According to GFN1-xTB (tight binding), As5Ga4In (I-4m2, No. 119) has a volume of 24.2 Å³ per atom. According to PET-MAD-S 1.6 (machine-learned potential), Ge4Ru3Si (P3m1, No. 156) has a volume of 17.6 Å³ per atom. According to PBEsol, InN2Sc (R-3m, No. 166) ((0001)-plane biaxial strain: -0.8%) has a calculated band gap of 1.77 eV. At the PBE level, FeCr2S2Se2 (C2/m) shows a volume of 17.4 Å³ per atom.